DFT results

[DFT (PBEsol)] AlTaO4 (space group C2/m): total-energy difference E − E_Pbcn = 3.10 meV/atom
[DFT (PBE)] In2O3 (space group Pnma): total-energy difference E − E_Pbcn = 174.4 meV/atom
[revPBE+D3] rutile germania (space group P4₂/mnm, tetragonal): total-energy difference E − E_Pbcn = -17.44 meV/atom
[RPBE] high-temperature clinoenstatite (magnesium metasilicate) (space group C2/c, monoclinic) (remark: doubtful: it includes the strain energy of another functional's geometry): total-energy difference E − E_Pbcn = 0.440 meV/atom